Calculated properties

We ran r2SCAN+U on BaYFe4O8 in P1, No. 1 (remark: the magnetic order is undecided) and found that its max. atomic moment is 3.69 μ_B, its magnetization is 0.00 T and its energy advantage of parallel spin alignment over the best alternative arrangement is -207 meV per magnetic atom.

When Sc2Co6Zn11 in Cm is calculated with GGA-PBEsol, the max. atomic moment is 1.43 μ_B, the magnetization is 0.27 T, the spin polarization ratio at the Fermi energy (absolute value) is 35 % and the energy advantage of parallel spin alignment over the best alternative arrangement is 41 meV per magnetic atom.

We ran r2SCAN+U on Cs2FeO(PO4) in C222_1, No. 20 and found that its max. atomic moment is 3.71 μ_B, its magnetization is 0.00 T and its energy advantage of parallel spin alignment over the best alternative arrangement is -217 meV per magnetic atom.

When Li2VI4 in Cmmm is calculated with r2SCAN+rVV10, the max. atomic moment is 2.68 μ_B, the magnetization is 0.00 T and the energy advantage of parallel spin alignment over the best alternative arrangement is -1 meV per magnetic atom.